At the r²SCAN+rVV10 level, a C atom (bonded to 2 H, C and S) of intact adsorbed EtSH on F-terminated monoclinic HfO2(001) (7.6 bridging F/nm²) (at a coverage of 0.95/nm²) (remark: one of several forms of this termination; the surface is metastable, as it has a lower form) shows a bond distance R(C–H) of 1.09 Å, an interatomic distance between bonded C atoms of 1.52 Å, a bond distance R(C–S) of 1.83 Å and a Δz above the uppermost heavy atom of the adsorbate-free surface of 2.1 Å.